[r2SCAN] RuSi in Pm-3m, under a constant hydrostatic tension of 2 GPa, in shear on (110) along [001], other stresses relaxed, stress and strain counted from the hydrostatic state: length of the most stretched Ru–Si bond at 0% shear strain = 2.529 Å, length of the most stretched Ru–Si bond at 1.4% shear strain = 2.546 Å, length of the most stretched Ru–Si bond at 3.5% shear strain = 2.572 Å, length of the most stretched Ru–Si bond at 7% shear strain = 2.622 Å, length of the most stretched Ru–Si bond at 10.5% shear strain = 2.679 Å